Q: What does r²SCAN+rVV10 give for the reaction BuSH → SBu* + H* (by S-H scission, with the H going to the surface's N; BuSH = butanethiol) on bare TiN(100) surface (lateral cell area: 1.16 nm²)?
A: The qB(reacting Ti, TS) from Bader charge analysis is 1.86 e, the qB(reacting N, TS) from Bader charge analysis is -1.75 e, the qB(reacting S, TS) from Bader charge analysis is -0.42 e and the qB(reacting H, TS) from Bader charge analysis is 0.28 e.